We ran r2SCAN+rVV10 on the etch step (*Si)2(*SiF)SnF + HF(g) → (*Si)2SnF2 + *SiHF (HF breaking the Sn-Si dimer bond; Sn in place of the reacting Si atom) on F-terminated Si(100)-(2×1) (one F per dimer atom) (1.18 nm² surface cell) and found that its zero-point contribution to the activation barrier measured from the adsorbed reactant is -0.10 eV, its ZPE(TS) − ZPE(separated reactants) is -0.03 eV, its ZPE(adsorbed reactant state) − ZPE(separated reactants) is 0.06 eV and its zero-point energy correction to the reaction energy relative to the separated reactants is 0.02 eV.